Simulation summary

When Ge_Zr–Si_Zr in monoclinic ZrO2 [P21/c] (charge -1, spin 1/2, about C1 symmetry, nucleus: Zr with 7 O at 2.05 to 2.27 Å, 3.64 Å from the atom with the most spin) is calculated with r2SCAN on HSE06 geometries (remark: this charge is never the stable one), the e²qQ/h (⁹¹Zr) is -20.1 MHz and the spin density integrated over the atom's Voronoi cell is 0.009 electrons.
We ran r2SCAN+rVV10//rev-vdW-DF2 on the reaction of Ru(CH3CH(CH2)CH3)Cl3* with H* to form RuCl3* and CH3CH(CH3)CH3* on Al/Ru-terminated RuAl(110) (remark: this method puts whole depositions too far uphill; the slab's lower magnetic state isn't used) and found that its reaction energy with each species adsorbed separately is 0.72 eV.
When the gas-phase ligand exchange Rh(EtCp)(cod) + AlH3 → RhH(cod) + AlH2(EtCp) (cod: 1,5-cyclooctadiene) is calculated with ωB97X-D3(BJ), the Rh–H internuclear separation for the new bond in the first-listed product is 1.59 Å, the Mayer bond order of the new Rh-H bond in the first product is 0.89, the charge on Rh in the first product from Hirshfeld population analysis is 0.26 e, the distance between the newly bonded Al and C atoms in the second product is 2.22 Å, the MBO(Al–C) for the new bond in the second product is 1.87 and the q_Hirshfeld(Al) in product 2 is 0.39 e.
When Ni on Ga's site in zinc-blende GaSb [F-43m] (net spin 2 μB at charge -1 and 1 μB at charge -2) is calculated with HISS (remark: from an extrapolated curve; such barriers missed their lab check, and real ones can be far lower), the classical hole capture barrier at charge -2 from the configuration coordinate diagram is 0.52 eV.